Calculated properties

vacant O site with 2 of the surrounding O atoms replaced by 2 N near the SiO$_{2}$/InGaZnO$_{4}$ interface (both amorphous, model 2), z = 1.2 Å into amorphous InGaZnO$_{4}$, with z = 0 at interface 1 | TASK (remark: one site in one model; the glass itself may hold the carrier; includes a wider rearrangement of the stack; the same calculation in HSE06 missed its lab check) | (+1/0) charge transition level above the a-InGaZnO$_{4}$ VBM: 0.41 eV
O vacancy with added S near the amorphous Al$_{2}$O$_{3}$/amorphous InGaZnO$_{4}$ interface, z = 0.7 Å into amorphous InGaZnO$_{4}$, with z = 0 at interface 2 | TASK (remark: one site in one model; a metastable level in HSE06; the glass itself may hold the carrier; includes a wider rearrangement of the stack; an unsure charge correction; the same calculation in HSE06 missed its lab check) | (+4/+3) charge transition level above the a-InGaZnO$_{4}$ VBM: 2.29 eV